Task: estimate the DFT-PBEsol result for tetragonal MgZn2HgS4 (#82).
Answer: E_form -0.8 eV per atom

Task: estimate the r2SCAN+rVV10+SOC result for tetragonal SrAu3Sn (#129) (remark: doubtful: it includes the strain energy of another functional's geometry).
Answer: E_form -0.5 eV per atom

Task: estimate the DFT-r2SCAN result for trigonal MoInO4 (#164).
Answer: E_form -1.9 eV per atom

Task: estimate the rev-vdW-DF2 result for rhombohedral In3GaTe2Se2 (#160).
Answer: E_form -0.4 eV per atom